DFT results

CaMgCu (P4/nmm); PBEsol; E_form: -0.08 eV per atom
Ag5Sn (R32); HISS+SOC; calculated band-gap energy: 0.00 eV
Cs2CoS2F (P-3m1), neutral Co-on-S antisite, 24-atom cell, from the pure elements; vdW-DF2 (remark: doubtful: it includes the strain energy of another functional's geometry); E_f: 3.02 eV
Zr6Bi2SbO6 (Fmmm); r2SCAN; mean Sb–neighbor distance (22 nearest neighbors): 3.442 Å
CaY2Au2ZnIn3 (Imm2); PET-MAD-S 1.6 (machine-learned potential); E_form: -0.74 eV per atom
double perovskite Ca2FeReO6; PET-OMat-S (machine-learned potential); volume per atom: 12.1 Å3/atom
CdIn2SnAs2P2 (Fmm2); PET-OMat-S (machine-learned potential); VRH shear modulus G: 27.31 GPa; Hill Young's modulus EH: 69.56 GPa; highest Γ-point phonon frequency of the simulation cell: 303.5 cm⁻¹; ΔE_mix vs. I-42m CdIn2SnAs4 and I-42m CdIn2SnP4: 5.917 meV per atom; νH: 0.274; longitudinal wave speed cL in a polycrystal: 4.187 km s⁻¹
BaIr2PdGa4 (R-3m); PBEsol; volume per atom: 18.6 Å3/atom